Calculations on a Zn atom (bonded to 3 O; 2.57 Å from the defect) at an O vacancy (charge 0; the missing O was bonded to 2 In and 2 Zn; nearest metals In at 1.8 Å, In at 2.2 Å, Zn at 2.5 Å and Zn at 2.6 Å) in low-density amorphous InGaZnO4 (5.24 g/cm³) with r²SCAN (remark: not checked against measurements; a learned potential made the glass; with the core hole its sign may differ) yield an initial-state Zn 1s binding-energy shift (relative to its element's mean in the defect-free film) of 0.66 eV and an initial-state Zn 1s binding-energy shift (relative to the same atom without the defect) of -0.14 eV.